Simulation summary

When BaMgSi in P4/nmm is calculated with GGA-PBEsol, the elastic constant C33 is 59.69 GPa, the elastic constant C44 is 19.13 GPa, the Poisson's ratio (Voigt–Reuss–Hill average) is 0.226, the longitudinal wave velocity of the polycrystalline aggregate is 4.287 km s⁻¹, the aggregate shear-wave velocity VS is 2.552 km s⁻¹ and the ΘD (elastic) is 279.7 K.